DFT results

Task: estimate the r2SCAN result for Hf2FePtBi2 (I-42d).
Answer: E_form -0.4 eV atom⁻¹

Q: What does r2SCAN give for Na₃SbO₃ (I4̄3m)?
A: The E_form is -1.7 eV atom⁻¹.

Task: estimate the r2SCAN+rVV10 result for YCuBi2 (P4/nmm).
Answer: E_form -0.5 eV atom⁻¹

Task: estimate the r2SCAN+U result for Mn₄FeO₈ (C2/m).
Answer: E_form -1.8 eV atom⁻¹

Task: estimate the r2SCAN result for CuAl (P6̄m2).
Answer: E_form -0.1 eV atom⁻¹
Experiment gives CuAl (C2/m) a formation enthalpy of -9.5 kcal/mol (298 K).

Task: estimate the r2SCAN+rVV10 result for Tl₂CeP₂S₇ (P2₁/c).
Answer: E_form -0.9 eV atom⁻¹

Q: What does r2SCAN give for Mg₁₃Ir₃ (R3̄c)?
A: The E_form is -0.3 eV atom⁻¹.

Task: estimate the r2SCAN result for TlPaOS₂ (P4/mmm).
Answer: E_form -2.0 eV atom⁻¹

Q: What does r2SCAN+rVV10 give for alpha-TeI (P-1)?
A: The E_form is -0.1 eV atom⁻¹.
Measurements on TeI (P-1) find a formation enthalpy of -7.95 kJ/mol (α, 298.15 K, vapour pressure).

Task: estimate the r2SCAN+rVV10 result for Li₂Pb₅Cl₁₂ (C2/m).
Answer: E_form -1.6 eV atom⁻¹

Task: estimate the r2SCAN+rVV10 result for Ba4PI2Br (P2/m).
Answer: E_form -1.7 eV atom⁻¹

Q: What does r2SCAN give for Ti₆CSe₂ (C2/m)?
A: The E_form is -0.9 eV atom⁻¹.

Task: estimate the r2SCAN result for Cs₂LiAu₃F₁₂ (R3̄).
Answer: E_form -2.0 eV atom⁻¹

Task: estimate the r2SCAN+rVV10 result for Tl2Mn2SbSe6 (C2/m).
Answer: E_form -0.5 eV atom⁻¹

Q: What does r2SCAN give for CaHfPd2 (P4/mmm)?
A: The E_form is -0.7 eV atom⁻¹.

Q: What does r2SCAN+rVV10 give for COSCl₂ (P2₁/c)?
A: The E_form is -0.5 eV atom⁻¹.